## amorphous InGaZnO4 of low density (4.75 g/cm³), O atom (bonded to 2 Ga and 1 Zn; 2.87 Å from the defect) at interstitial H (charge -1; as a hydroxyl; nearest metals Zn at 2.4 Å, In at 2.7 Å, Ga at 3.0 Å, Zn at 3.4 Å and Zn at 4.0 Å)
LAK on r2SCAN geometries results
remark: such values missed their lab check; a learned potential made the glass; metals trap two of the electrons, and in HSE06 such forms are almost never as stable as charge +1; includes a lasting rearrangement of the glass
¹⁷O quadrupolar coupling constant C_Q: 4.90 MHz